formula	space group	system	theory	remark	result
La6In2Au10Ag3Ga9	C2	middle pair	GGA-PBEsol	doubtful	pair association energy (negative favors association) 0.185 eV
La<sub>2</sub>Pd<sub>4</sub>NiSb<sub>3</sub>	P-4m2	neutral La vacancy defect, 30-atom cell	GGA-PBEsol	-	D(E) averaged from about 0.4 eV below to about 0.4 eV above E<sub>F</sub> 0.763 states/eV per atom
TiTaCr4	F-43m	Mn substituting for Ti, 1 in 4	SevenNet-l3i5 (machine-learned potential)	-	substitutional energy 1.08 eV
Sc<sub>2</sub>Cr<sub>2</sub>CSi<sub>2</sub>	C2/m	-	HISS	-	theoretical band gap 0.00 eV
MgTi<sub>4</sub>N<sub>5</sub> (010) surface	Immm	6.3 Å film	HSE	-	D(E) averaged from about 0.2 eV below to about 0.2 eV above E<sub>F</sub> 0.190 states/eV per atom
Fe<sub>12</sub>Co<sub>3</sub>Ni	Pm-3m	-	GGA-PBEsol	-	magnetization M 2.22 μB/atom
scheelite ErCrO<sub>4</sub> (001) surface	-	5.6 Å film	HSE	-	max. atomic spin moment m<sub>s</sub> 2.978 μB
Li<sub>6</sub>SnSi<sub>2</sub>F<sub>18</sub>	P3	-	GGA-PBEsol	-	effective mass of electrons 1.54 m_e
AgCu<sub>2</sub>PSe<sub>4</sub> (100) surface	I-42m	14.3 Å film	LDA	-	VBM depth below vacuum 5.37 eV
ordered Mg<sub>0.25</sub>Zn<sub>0.75</sub>S<sub>0.75</sub>Se<sub>0.25</sub> (11-20) surface	P3m1	9.7 Å film	MS1	-	theoretical band gap 2.83 eV
baddeleyite-type TaNO	-	Ta-site Cu, 1 in 8	GGA-PBEsol	doubtful	substitutional energy 9.84 eV
Nb5TiC6	C2/m	(010) surface, 9.4 Å film	BEEF-vdW	-	work function Φ 4.03 eV
Zn15In	P-6m2	Au substituting for Zn (site 3 of 5), 1 in 45	r2SCAN+SOC	-	D(E) averaged from about 0.4 eV below to about 0.4 eV above E<sub>F</sub> 0.197 states/eV per atom
Cd5S3Te2	Imm2	-	TPSS	doubtful: it includes the strain energy of another functional's geometry	formation energy from the elements -0.50 eV atom⁻¹
Ir4Rh5	I4/mmm	neutral O interstitial, 27-atom cell	HSE12	-	D(E) averaged from about 0.4 eV below to about 0.4 eV above E<sub>F</sub> 0.807 states/eV per atom
TiAgAl2	P4/mmm	-	SCAN+rVV10	-	D(E) averaged from about 0.4 eV below to about 0.4 eV above E<sub>F</sub> 0.458 states/eV per atom
RhPt<sub>2</sub>Zn	Cmmm	Rh-site Fe, 1 in 8	GGA-PBEsol	-	D(E) averaged from about 0.4 eV below to about 0.4 eV above E<sub>F</sub> 0.728 states/eV per atom; spin polarisation near the Fermi level -1.60 %; M<sub>tot</sub> per cell 2.321 μB; max. atomic spin moment m<sub>s</sub> 2.905 μB
Cu2ZnGa2Se3S2	Cm	-	LDA	-	atomic volume 19.8 Å3/atom
ScSb<sub>5</sub>Se<sub>3</sub>Te<sub>6</sub>	Cm	2D form, 1 layer	LDA	doubtful	VBM depth below vacuum 5.38 eV
AuCuSn<sub>3</sub> (100) surface	P-1	7.7 Å film	HSEsol	doubtful	D(E) averaged from about 0.2 eV below to about 0.2 eV above E<sub>F</sub> 0.295 states/eV per atom
Sc<sub>5</sub>Au<sub>4</sub>In (101) surface	P4/mmm	13.2 Å film	GGA-PBEsol	-	surface energy 1.55 J/m^2
Mg2La3Au3Sn	Amm2	-	r²SCAN	-	atomic volume 25.3 Å3/atom
ordered InP<sub>0.75</sub>As<sub>0.125</sub>Sb<sub>0.125</sub>	Amm2	neutral Sb on the In site (next to 1 As, 2 P and 1 Sb), 32-atom cell	r²SCAN	-	average nearest-neighbor outward relaxation at the defect site 0.084 Å; displacement d<sub>max</sub> of the most displaced host atom 0.275 Å
La<sub>3</sub>IrO<sub>7</sub>	Cmcm	-	SevenNet-0 (machine-learned potential)	-	atomic volume 14.8 Å3/atom